Simulation summary

formula  space group  method  average distance d_avg from V to the 15 nearest atoms [Å]
Ti3VRu2Si4  Amm2  r2SCAN  2.888